Simulation summary

## ion-pair production in the gas phase (e + MoCl$_{3}$(NH$_{2}$) → MoCl$_{3}$⁺ + NH$_{2}$⁻ + e)
r²SCAN-D4//ωB97X-D3(BJ) results
remark: not checked against measurements
thermodynamic energy threshold E$_{thr}$ at 0 K: 11.36 eV

## deposition reaction MoO$_{2}$Cl$_{2}$ + 5 SiH$_{4}$ → MoSi$_{2}$ + SiCl$_{2}$ + 2 SiO + 10 H$_{2}$ (solid MoSi$_{2}$, all other species gaseous)
optB88-vdW//rev-vdW-DF2 results
remark: this method missed its lab check, putting depositions too far uphill
electronic energy change of the reaction, ΔE: 1.67 eV
Gibbs free energy of reaction at 200 °C and 1 bar partial pressure of each gas: -2.59 eV
Gibbs free energy of reaction at 300 °C and 1 bar partial pressure of each gas: -3.39 eV
Gibbs free energy of reaction at 400 °C and 1 bar partial pressure of each gas: -4.21 eV

## clean Si$_{0.75}$Ge$_{0.25}$(001)-(2×1) surface, reaction SiH4(g) → SiH3* + H* (dissociative adsorption) at the two atoms of one dimer (bare Si and bare Si), 2.41 nm² slab cell
RPBE//r²SCAN+rVV10 results
remark: r2SCAN+rVV10 missed its lab check on barriers; one random arrangement of the alloy
surface reaction barrier from the adsorbed reactant, E$_{act}$: 0.17 eV
transition-state energy relative to the separated reactants: 0.33 eV
reverse activation energy: 1.97 eV
energetic span δE, max(E$_{j}$ − E$_{i}$) with state j after state i: 0.33 eV

## gas-phase ion-pair formation e⁻ + HNMe2 → NHMe⁺ (rearranged) + CH3⁻ + e⁻, parent molecule: dimethylamine
CCSD(T)//ωB97X-D3(BJ) results
remark: not checked against measurements
thermodynamic energy threshold E$_{thr}$ at 0 K: 9.31 eV

## indium gallium oxide (amorphous, 3 In per 1 Ga), O atom (bonded to 4 In; 3.09 Å from the defect) at an O vacancy holding one H (charge +1; as H on metal; the missing O was bonded to 2 In and 2 Ga; nearest metals Ga at 2.0 Å, In at 2.1 Å, Ga at 2.3 Å, In at 2.7 Å and Ga at 3.3 Å)
r²SCAN results
remark: not checked against measurements; a learned potential made the glass; without the cell's charged background, about 0.2 eV higher per unit of positive charge; with the core hole its sign may differ
initial-state oxygen 1s core-electron binding energy minus its mean value in the film without defects: 0.10 eV
O 1s BE shift (initial state only, same atom, defective minus pristine): 0.08 eV

## amorphous InGaZnO$_{4}$, Zn atom (bonded to 4 O at 1.92 to 2.01 Å), defect-free, melt-quenched sample 3
HSE06 on r²SCAN geometries results
remark: such values missed their lab check; a learned potential made the glass
C_Q(⁶⁷Zn): 29.6 MHz

## W(110), with half a layer of O in threefold hollows (2×1), tetrakis(ethylmethylamido)hafnium adsorbed, 1.13 nm² cell
transition-state theory on rev-vdW-DF2//r²SCAN+rVV10 results
remark: not checked against measurements; crowded by its periodic images
Arrhenius E$_{a}$ for molecular desorption at 250 °C: 2.02 eV
log10 of the rate coefficient for molecular desorption in s⁻¹ at 150 °C: 0.0
log10 of the rate coefficient for molecular desorption in s⁻¹ at 250 °C: 4.6
log10 of the rate coefficient for molecular desorption in s⁻¹ at 350 °C: 7.8
log10 of the rate coefficient for molecular desorption in s⁻¹ at 450 °C: 10.0

## the reaction SiHBr3* → SiBr3* + H* on Si-terminated tetragonal WSi2(112)
r²SCAN+rVV10//rev-vdW-DF2 results
remark: not checked against measurements
reaction energy with each species adsorbed separately: -1.54 eV

## Si, substitutional Gd atom, defect charge +1, Gd in a relaxed off-site position, scattering by free carriers excluded
HSE06 (partly with r²SCAN force constants) + T-matrix and Boltzmann transport results
remark: the same calculation in r2SCAN missed its lab check on dopants that give free carriers; from a small supercell, whose images affect the defect strongly
defect concentration at which κ$_{latt}$(300 K) is 10% below its defect-free value: 1e+18 cm^-3
defect concentration at which κ$_{latt}$(300 K) is 50% below its defect-free value: 2.3e+19 cm^-3

## aqueous conversion of [YF(OH)(H2O)6]⁺ (dodecahedral, singlet) to [YF(OH)(H2O)5]⁺ (capped octahedral, singlet), any H2O consumed or released counted as liquid water
ωB97M-V/SMD//B3LYP-D4 with no outer waters results
remark: not checked against measurements
standard Gibbs energy change at 25 °C: 0.4 kJ mol⁻¹

## Ti(CH$_{3}$)Cl$_{3}$* + AlI$_{2}$* ⟶ Ti(CH$_{3}$)Cl$_{2}$* + AlClI$_{2}$* step at the Al-terminated γ-TiAl (110) slab
rev-vdW-DF2 results
remark: this method puts whole depositions too far uphill
reaction energy with each species adsorbed separately: 0.39 eV

## alpha-quartz SiO$_{2}$, vanadium-for-Si substitution, charge 0, spin 1/2, about C2 symmetry, nucleus: O with 2 Si at 1.61 Å, 3.59 Å from the atom with the most spin, mean of 2 alike
r²SCAN on HSE06 geometries results
remark: in a test radical the isotropic part was over 25% off the all-electron value
¹⁷O isotropic hyperfine coupling constant: -1.11 MHz
¹⁷O anisotropic hfi parameter (A∥ − a)/2: -0.29 MHz